[PET-OMat-S (machine-learned potential)] Al5As4Sb in I-4m2: bulk modulus B_0 = 63 GPa